Computed values

compound & case & theory & remark & result \\
\hline
bare monoclinic ZrO2(001) & ordered monolayer of the carboxylic acid C13H26O2 (R-COOH → RCOO* + H*, R = dodecyl, H* on a surface anion) & optB88-vdW on rev-vdW-DF2 geometries & not checked against measurements; the surface may rebuild to a lower form; a small difference, which magnifies errors; at one density or more, includes a rearrangement of the surface & reaction energy per additional molecule as coverage goes from 2.48 to 3.73 nm⁻² (negative if favourable) -3.7 eV \\
bare α-Al2O3(1-102) & ordered monolayer of the phosphonic acid C12H27O3P (R-PO(OH)2 → RPO3H* + H*, R = dodecyl, H* on a surface anion) & r²SCAN+rVV10 on rev-vdW-DF2 geometries & not checked against measurements; a small difference, which magnifies errors; at one density or more, protons moved, so the layer isn't quite the equation's product & reaction energy per additional molecule as coverage goes from 2.74 to 4.11 nm⁻² (negative if favourable) -5.6 eV \\
pristine ZrN(100) & ordered monolayer of the phosphonic acid C12H27O3P (R-PO(OH)2 → RPO3H* + ½ H2, R = dodecyl) & optB88-vdW on rev-vdW-DF2 geometries & not checked against measurements; a small difference, which magnifies errors & reaction energy per additional molecule as coverage goes from 3.18 to 3.82 nm⁻² (negative if favourable) -5.7 eV; reaction energy per additional molecule as coverage goes from 3.82 to 4.77 nm⁻² (negative if favourable) -5.3 eV \\
clean rutile TiO2(110) & ordered monolayer of the phosphonic acid C11H26NO3P (R-PO(OH)2 → RPO3H* + H*, R = 11-aminoundecyl, H* on a surface anion) & r²SCAN+rVV10 on rev-vdW-DF2 geometries & not checked against measurements; sensitive to the slab's thickness; a small difference, which magnifies errors; at one density or more, not every molecule is bonded to the surface; at one density or more, protons moved, so the layer isn't quite the equation's product & reaction energy per additional molecule as coverage goes from 3.49 to 5.23 nm⁻² (negative if favourable) -2.0 eV \\